Simulation summary

We ran r2SCAN on r2SCAN+rVV10 geometries on a surface Ir atom (bonded to 9 Ir, and to S of the adsorbate; 0.1 Å above the adsorbate-free surface's top heavy atom; one of 2 alike) beside intact adsorbed SO2 on bare Ir(111) (coverage 0.98 per nm²) and found that its ground-state QTAIM charge of Ir is -0.02 e and its q_Bader(Ir) with the core hole (hole charge included) is -0.17 e.